Formula, Symmetry, Functional, Mean distance from Y to its 2 nearest neighbours [Å]
Cl2FY, C2/c, DFT-r2SCAN, 2.162